Simulation summary

Pd8Zn2P [P4/mmm], neutral Pd-on-Zn antisite, 44-atom cell, from the pure elements | r2SCAN+D3(BJ)-ATM | formation energy E<sub>f</sub> 1.04 eV
SnSi3 [Cm], neutral Sn vacancy, 40-atom cell, Sn-rich | PET-OMat-S (machine-learned potential) | formation energy E<sub>f</sub> 1.97 eV
Mn<sub>2</sub>Pd<sub>4</sub>InSn intermetallic [R-3m], neutral Sn<sub>Mn</sub>, 32-atom cell, from the pure elements | SevenNet-0 (machine-learned potential) | formation energy E<sub>f</sub> 0.04 eV
tantalum niobium vanadium oxide TaNbV<sub>2</sub>O<sub>10</sub> [P1], neutral Va<sub>O</sub> (site 8 of 10), 28-atom cell, from the pure elements | HSE06 | formation energy E<sub>f</sub> 0.71 eV
SnGe6 [R-3m], neutral Ge vacancy (site 1 of 6), 42-atom cell, Ge-rich | LDA (remark: doubtful: it includes the strain energy of another functional's geometry) | formation energy E<sub>f</sub> 1.69 eV
calcium platinum palladium silicide Ca<sub>2</sub>Pt<sub>3</sub>PdSi<sub>4</sub> [C222], neutral Pd<sub>Ca</sub>, 30-atom cell, from the pure elements | PBEsol (remark: doubtful) | formation energy E<sub>f</sub> 2.68 eV
MnRh<sub>2</sub>Ga<sub>4</sub> intermetallic [P4/mmm], neutral Va<sub>Ga</sub>, 28-atom cell, from the pure elements | MACE-MPA-0 (machine-learned potential) | formation energy E<sub>f</sub> 1.89 eV
Pd<sub>3</sub>Cu<sub>5</sub> intermetallic [Cmmm], neutral Va<sub>Pd</sub> (next to 8 Cu and 4 Pd), 32-atom cell, Cu-rich | HSE06 (remark: doubtful: it includes the strain energy of another functional's geometry) | formation energy E<sub>f</sub> 0.87 eV